{"compound": "Bi2O2Se(001) slab", "space_group": "I4/mmm, #139", "method": "band alignment (HSE06, as a correction to r2SCAN+rVV10)", "remark": "about 1.2 eV less on a face of like energy", "VBO for holes coming from CdTe (HSE06, most stable face) [eV]": 0.08}
{"compound": "In4SeS5(111) slab", "space_group": "Pmmn, #59", "method": "band alignment (HSE06, as a correction to r2SCAN+rVV10)", "remark": "about 0.6 eV more on a face of like energy; a learned potential puts a cut that couldn't be used 0.05 J/m² lower; the crystal distorts in a learned potential", "VBO for holes coming from CdTe (HSE06, most stable face) [eV]": 0.89}